First-principles data

We ran HSE on a neutral In vacancy (site 2 of 4) in EuAg4In8 (C2/m) (26-atom cell, from the pure elements) (remark: doubtful: it includes the strain energy of another functional's geometry) and found that its E_f is 0.36 eV.

When YHfSb (P4/nmm) is calculated with r²SCAN, the density of states within about 0.4 eV of the Fermi energy is 0.697 states/eV per atom.

We ran GGA-PBEsol on a (100) slab of AuAsTe (C2/m) (5.9 Å thin film) and found that its WF is 4.30 eV.

When a (001) thin film of SrMg6La5 (~8 Å thick ({110} of the parent cubic lattice), outermost La replaced by Lu) is calculated with LDA (VWN) (remark: doubtful), the density of states within about 0.2 eV of the Fermi energy is 1.155 states/eV per atom.